Task: estimate the transition-state theory on r2SCAN+rVV10 (no better than guessing on published processes) result for the initial uptake of MoCl5 after the inhibitor pyridine (100 Pa; a layer with a one-molecule gap in each cell wherever it stays) on bare Mo(110) against amorphous Si₃N₄ having 4.3 NH₂ and 4.3 NH sites per nm² (precursor supplied at 10 Pa) (remark: this method missed its lab check on sticking probabilities; first steps on ideal surfaces, not a film's selectivity; one patch of a glass that a learned potential made; the slab has a lower form; this approach missed its lab check on selectivity; uptake on Mo(110) may be too high; uptake on Si3N4 may be too high).
Answer: log10 of the uptake rate on Mo(110) over that on Si3N4 (250 °C) 0.0, log10 of the uptake rate on Mo(110) over that on Si3N4 (400 °C) 0.1 and log10 of the uptake rate on Mo(110) over that on Si3N4 (550 °C) 0.5

Q: What does rev-vdW-DF2 give for the band of the N-H stretch of hydrogen-bonded NH bonded to three Ga (6 modes per cell) on GaN(10-10), with one F on each top Ga and one H on each top N (1.0 nm² cell)?
A: The mean length of the stretching bonds is 1.037 Å.

Q: What does r2SCAN + Boltzmann transport with a constant mean free path give for Mg₄BaSi₃ (space group No. 123) (structure optimized with r2SCAN) (remark: this method missed its lab check)?
A: The ordinary weak-field Hall coefficient at 295 K (negative if electron-like) (field along a) is 109 ×10⁻¹⁰ m³/C, the ordinary weak-field Hall coefficient at 295 K (negative if electron-like) (field along c) is -26.1 ×10⁻¹⁰ m³/C and the ordinary weak-field Hall coefficient at 295 K (negative if electron-like) (averaged over directions) is 63.8 ×10⁻¹⁰ m³/C.

Task: estimate the r2SCAN result for Ti on La's site in hexagonal La2O3 (space group P-3m1).
Answer: distance from the Ti atom to its nearest neighbour, O (charge +1) 1.84 Å, displacement of the Ti atom from the lattice site (charge +1) 0.74 Å, distance from the Ti atom to its nearest neighbour, O (charge 0) 1.90 Å, displacement of the Ti atom from the lattice site (charge 0) 0.62 Å, distance from the Ti atom to its nearest neighbour, O (charge -2) 1.95 Å and displacement of the Ti atom from the lattice site (charge -2) 0.91 Å

Q: What does PBEsol (partly with r2SCAN force constants) + T-matrix and Boltzmann transport give for B on the Sn site in cassiterite (SnO₂) (orientationally averaged, 1×10²⁰ cm⁻³ defects in the -1 charge state, B displaced on relaxation into an interstitial–vacancy-like pair, without phonon–carrier scattering) (remark: the same calculation in r2SCAN missed its lab check on dopants that give free carriers; the defect's scattering is probably a little low)?
A: The reduction of the lattice thermal conductivity at 300 K is 41 % and the added thermal resistivity at 300 K is 18 m K/kW.

Task: estimate the r2SCAN + one-dimensional multiphonon theory with HSE06 coupling result for C on O's site next to interstitial H in monoclinic HfO2 (space group P21/c) (on the O site with 3 Hf neighbours at a mean 2.08 Å, net spin 0 μB at charge +1 and 1 μB at charge 0) (remark: it has rearranged away from the named sites; a lower electronic state was found; one charge is never the lowest (negative U); the carrier changes its orbital on the way; one vibration describes it poorly; from an extrapolated curve; other routes probably dominate; near or past the s-wave limit, so it only shows fast capture; such values missed their lab check badly, and real capture can be far faster).
Answer: direct multiphonon capture cross-section at 300 K (electron capture at charge +1) 1.9e-15 cm²

Q: What does r2SCAN give for In at the coincidence interface of Cu(111) with O-terminated α-quartz SiO2(0001) (one solute atom per 0.66 nm², matched at 4:1 surface cells, rotated by 0°, SiO2 strained by 2.8% and 2.8%) (remark: not checked against measurements; an idealized interface, with no sites tried inside the SiO2)?
A: The segregation energy from a substitutional site in bulk Cu (negative if bound) (most stable site) is -0.91 eV.

Q: What does rev-vdW-DF2 give for Ta((CH3)3CN)(CH3NCH2)(N(CH3)2)2 adsorbed on N-terminated ε-TaN(10-11) (remark: this method missed its lab check)?
A: The formation energy (against Ta(s), CH4(g), NH3(g) and H2(g)) is 3.74 eV.

Task: estimate the HSE06 result for a missing N atom near the SiO₂-on-Si₃N₄ interface (5.0 Å into the a-Si₃N₄ layer from interface 2, bonded to 3 Si, EF at EV(a-Si₃N₄), reference: N₂ molecules) (remark: one site in one model; not checked against measurements).
Answer: formation energy (charge +1) 1.41 eV, formation energy (charge 0) 3.43 eV and formation energy (charge -1) 4.38 eV

Q: What does PBE0-D3(BJ)/SMD//B3LYP-D4 give for Si–O bond scission by the F⁻ ion in water for the SiH₃–OSiH₃ cluster model of hydrogen silsesquioxane (HSQ) (3 additional explicit H₂O, etchant at 1 mol L⁻¹, associative reaction path) (remark: this method missed its lab check; rough, as its top isn't a saddle)?
A: The Gibbs energy barrier at 25 °C (largest rise from the reactants or any minimum reached first) is 66.7 kJ/mol and the log10 of the Eyring rate per bond in s⁻¹ (25 °C, 1 mol/L of etchant) is 1.1.

Q: What does PBE0-D3(BJ)//ωB97X-D3(BJ) give for the gas-phase ion-pair formation e⁻ + SiEtF2 → SiF2⁻ + C2H5⁺ + e⁻ (remark: not checked against measurements)?
A: The thermochemical threshold energy at 0 K is 9.46 eV.

Q: What does r2SCAN give for C on the B site in c-BAs (neutral charge state with 1 unpaired electron) (remark: rough, as its electronic state depends on the k-points; sensitive to a small gap between the defect's levels)?
A: The stretching force constant between C and As (the nearest As) is 6.0 eV/Å² and the stretching force constant between C and As (the 2nd to 4th nearest As) is 4.2 eV/Å².